DFT results

Ge, point defect Au_Ge, net spin 0 μB at charge +1 and 1 μB at charge 0; hybrid DFT (HSE06) (remark: the spin is unsure; from an extrapolated curve; such barriers missed their lab check, and real ones can be far lower); classical capture barrier from the configuration-coordinate curves (hole capture at charge 0): 0.01 eV
wurtzite GaN [P63mc], B on Ga's site next to interstitial Li, in its lowest form at each charge; hybrid DFT (HSE06) (remark: not checked against measurements); change in formation energy at a hydrostatic volume change of -1.5% (charge +1, Fermi level at the valence band top): -160 meV; change in formation energy at a hydrostatic volume change of +1.5% (charge +1, Fermi level at the valence band top): 152 meV; change in formation energy at -2% biaxial strain in the (001) plane (charge +1, Fermi level at the valence band top): -293 meV; change in formation energy at +2% biaxial strain in the (001) plane (charge +1, Fermi level at the valence band top): 386 meV; change in formation energy at -1% strain under uniaxial stress along [100] in the most favourable orientation (charge +1, Fermi level at the valence band top): -14 meV; change in formation energy at +1% strain under uniaxial stress along [100] in the most favourable orientation (charge +1, Fermi level at the valence band top): 73 meV
W(110) with 0.9 O per nm² on its terrace, etch step *WO2 + *O → WO3(g) (the W is an adatom, and takes O from the terrace), 1.13 nm² cell; rev-vdW-DF2//r2SCAN+rVV10 (remark: not checked against measurements); reaction energy (to the separated products): 6.75 eV; reaction energy (to the adsorbed products, before desorption): 0.89 eV; desorption energy of the gaseous product: 5.86 eV; reaction energy (to the adsorbed product in its lowest form found): 0.76 eV; desorption energy of the gaseous product (from its lowest adsorbed form found): 5.99 eV
clean Mo(110), ordered monolayer of the sulfonic acid C18H38O3S (R-SO3H → RSO3* + ½ H2, R = octadecyl), 4.77 molecules per nm², 1 per cell; r2SCAN+rVV10 on rev-vdW-DF2 geometries (remark: not checked against measurements); reaction energy per molecule (from the uncoated surface and the gas, negative if favourable): -4.25 eV; work function of the uncoated surface: 4.76 eV
the Σ31 (651)[-111] symmetric tilt grain boundary in diamond-cubic Si; DFT (r2SCAN) (remark: may depend on the cell's size); radius of the largest interstitial hole, to the nearest nucleus: 2.70 Å
RuAl [No. 221], surface step with line direction [1-10] on the (110) plane, unreconstructed, one layer high, from the vicinal (2 2 -1) surface with terraces 6.0 Å wide, second lowest-energy edge termination in PBEsol at midway chemical potentials, whose least coordinated atom is Ru with 7 neighbours, with 0.5 fewer Al atoms per period than the crystal and its terraces would have; DFT-PBEsol; lowering of the step energy by relaxation (per period): 284 meV; number of missing neighbours per period (within 3.09 Å, beyond the terraces'): 4; step period: 4.21 Å; step height: 2.11 Å
gaseous HfCl4(PMe3), name: tetrachloro(trimethylphosphine)hafnium; binary-encounter-Bethe (BEB) theory on Hartree-Fock orbitals with an ωB97M-V threshold (remark: not checked against measurements; Hartree-Fock's electronic state may differ from DFT's); total electron-impact ionization cross section at 10 eV: 0.0846 Å²; total electron-impact ionization cross section at 12 eV: 0.460 Å²; total electron-impact ionization cross section at 15 eV: 2.92 Å²; total electron-impact ionization cross section at 20 eV: 9.43 Å²; total electron-impact ionization cross section at 30 eV: 18.4 Å²; total electron-impact ionization cross section at 50 eV: 25.7 Å²
diffusion of the Si vacancy in bulk CoSi2; RPBE (remark: the same calculation in r2SCAN missed its lab check); migration barrier: 1.64 eV
isolated Mn atom on substrate-free 1T-SnS2 single layer with a cross-layer S vacancy pair on nearest-neighbour top and bottom sites, where it lands, in a periodic sheet of 46 atoms; HSE06+rVV10 on r2SCAN+rVV10 geometries; highest filled level relative to the vacuum (on the atom's side): -6.34 eV; lowest empty level relative to the vacuum (on the atom's side): -4.99 eV
the reaction Ti(NH)I3* + H* → Ti(NH)I2* + HI* on N/Ti-terminated TiN(100); optB88-vdW//rev-vdW-DF2 (remark: this method puts whole depositions too far uphill); reaction energy (each species adsorbed separately): 1.68 eV
the gas-phase dissociative electron attachment e⁻ + IrCp(CO)(NH3) → IrCp(NH3)⁻ (rearranged) + CO; r2SCAN-D4//ωB97X-D3(BJ) (remark: not checked against measurements); thermochemical threshold energy at 0 K: 2.82 eV
bare AlN(10-10), band of the umbrella of CH3 bonded to N (mixed with the antisymmetric deformation of CH3 bonded to N; the lower in wavenumber of 2 such; one mode per cell) at the reacting site after the step SiMe3(NMe2) → SiMe3* + NMe2*, 0.9 nm² cell; DFT-PBEsol (remark: not checked against measurements; the product may have lower forms; rough, from few k-points); infrared intensity (per cell, summed over both in-plane directions): 5.0 km/mol